Computed values

Task: estimate the WC result for a slab model of the (001) surface of HfCoAl2 (≈13-Å-thick layer, indices in the ordered crystal's lattice basis).
Answer: electronic DOS in a window of about ±0.2 eV centered on the Fermi energy 0.447 states/eV per atom

Task: estimate the r²SCAN result for a slab model of the (001) surface of NbRhPt3 (film thickness ca. 8 Å, Miller indices {110} in the underlying tetragonal lattice, V substitution at the outermost Nb positions).
Answer: work function φ 5.1 eV

Q: What does SCAN give for Cl at the B position in BaIr2B2 (I4/mmm) (1 in every 10 substituted) (remark: doubtful: it includes the strain energy of another functional's geometry)?
A: The ΔE_sub is 0.1 eV.

Task: estimate the r2SCAN+SOC result for Pd3Sn (I4/mmm).
Answer: electronic DOS in a window of about ±0.2 eV centered on the Fermi energy 0.328 states/eV per atom and mean Fermi velocity ⟨vF⟩ 8.381 10⁵ m/s

Q: What does GGA-PBEsol give for Ta2VMo3 (P4/mmm)?
A: The volume per atom is 16 Å3/atom.

Q: What does HSE give for Bi at the Sn position in SnSe (I4/m) (1 in every 12 substituted) (remark: doubtful: it includes the strain energy of another functional's geometry)?
A: The ΔE_sub is 1.2 eV.

Task: estimate the r²SCAN result for a neutral Zn-on-Mg antisite in MgIrZn (C2/m) (36-atom cell).
Answer: average outward relaxation of the first-neighbor shell around the defect -0.015 Å and maximum host-atom displacement 0.055 Å

Q: What does r²SCAN give for a neutral N vacancy in KC2N2I (C2/m) (24 atoms per supercell, pure elements as reference)?
A: The formation energy is 4.4 eV.

Q: What does r²SCAN give for a (0001)-oriented surface of RhCo3 (P63/mmc) (thickness t = 4.1 Å)?
A: The net magnetic moment μ is 1.7 μ_B/atom.

Task: estimate the HLE17 result for In2MnTeO8 (Cmmm).
Answer: computed largest gap near EF 0.568 eV and computed HOMO-LUMO gap 0.568 eV

Task: estimate the HSE result for the (11-20) surface of BaLaTe2 (R-3m) (9.3 Å film) (remark: doubtful: it includes the strain energy of another functional's geometry).
Answer: surface energy 0.6 J m-2

Task: estimate the r²SCAN result for a (11-20)-oriented surface of Ba2RhNi (R3m) (thickness t = 4.2 Å).
Answer: net magnetic moment μ 0.2 μ_B/atom

Task: estimate the HSE result for K at the Sr position in Sr2PdAg (P4/mmm) (1 in every 16 substituted).
Answer: ΔE_sub 0.9 eV

Task: estimate the r²SCAN result for Mg8Ru4AlIn3 (Imm2).
Answer: electronic DOS in a window of about ±0.4 eV centered on the Fermi energy 0.520 states/eV per atom and energy of mixing ΔE_mix (reference states: Mg2RuIn and Mg2RuAl, both in space group P63/mmc) 6.948 meV atom⁻¹

Task: estimate the SCAN result for a neutral native Na interstitial in Na2Te3Mo3O16 (C2) (24-atom supercell).
Answer: total spin moment per cell 1 μ_B and largest local spin magnetic moment μ_spin 0.676 μ_B

Q: What does GGA-PBEsol give for a (010)-oriented surface of Co6Al5Ge (Cmmm) (thickness t = 18.0 Å)?
A: The net magnetic moment μ is 0.0 μ_B/atom.